Compound  Symmetry  Case  Theory  Result
Ga₃Cu  Immm  -  r²SCAN  resistivity at 300 K 12.7 μΩ cm
Co₆Mn₅Si  Immm  -  r2SCAN+DMFT at 600 K with a fixed double counting, paramagnetic, with an assumed rate for phonons  resistivity at 600 K by DMFT 153 μΩ cm; paramagnet's Seebeck coefficient at 600 K by DMFT 20 μV/K
Dy3CrO6  R-3  -  r²SCAN  strength of the strongest infrared line 1700 km/mol per formula unit; strength per volume of all the infrared lines 59.05 km/mol per Å³; share of the strongest infrared line in the strength of all 22 %; highest vibration at Γ, without the longitudinal shift 637 cm⁻¹
orthorhombic MnYbO₃  -  -  r2SCAN+U  density 8.37 g/cm³; energy above competing phases 25 meV/atom; states at Fermi level 0.65 per eV per atom
monoclinic ScNa₃F₆  -  -  HSE06 with independent particles  Abbe number on HSE06's bands 89.5; electronic permittivity by independent particles on HSE06's bands 1.92; absorption coefficient at 193 nm on HSE06's bands 0 per μm
Cu₂PbO₂  C2/c  -  r²SCAN  lattice thermal conductivity along a at 300 K by the Boltzmann equation in r2SCAN 3.41 W/(m K); lattice thermal conductivity along b at 300 K by the Boltzmann equation in r2SCAN 2.58 W/(m K); lattice thermal conductivity along c at 300 K by the Boltzmann equation in r2SCAN 3.33 W/(m K); free path beyond which half of the heat is carried at 300 K by the Boltzmann equation in r2SCAN 19.1 nm; mean lattice thermal conductivity with one isotope of each element at 300 K by the Boltzmann equation in r2SCAN 2.95 W/(m K); share of the heat-carrying phonons' scattering that is by four-phonon collisions at 300 K by the Boltzmann equation in r2SCAN 19.7 %
GdRuPO  P4/nmm  -  time-dependent r2SCAN  main peak of electron energy loss by TDDFT 19.8 eV
SnFeCu₆S₈  F-43m  -  r²SCAN  formation energy -0.41 eV/atom
Nb₂Ta₂Ti  C2/m  -  r2SCAN, from the optical spectrum  plasma energy of the free electrons 5.80 eV
CsCl-type ZnTi  -  -  r²SCAN  shear modulus 60 GPa; Young's modulus 155 GPa
Bi₂Ba₅O₂  P4/mmm  -  r2SCAN, of the electrons alone, at long wavelengths  birefringence 0.238; refractive index 2.882
In₄NiCa  Cmcm  (112) face, without spin polarization  r2SCAN+rVV10  surface energy 0.95 J/m2